Simulation summary

Q: What does PBEsol give for Zn$_{6}$Te$_{5}$O (I222, #23)?
A: The average volume per atom is 22 Å³ per atom.

Q: What does r²SCAN+D3(BJ) give for C$_{6}$H$_{11}$NSe$_{5}$ (P1, #1) (pressurized to 6 GPa)?
A: The calculated minimum vertical band gap is 1.335 eV.

Q: What does LDA give for HfRu$_{5}$Al$_{4}$ (P4/mmm, #123) (pressurized to 5 GPa)?
A: The calculated band gap E$_{g}$ is 0.0 eV.

Task: estimate the HSE06 result for Co$_{3}$Pd$_{5}$ (P4/mmm, #123) (+3% biaxial strain parallel to (001), zero out-of-plane strain).
Answer: net spin moment 1.0 μB/atom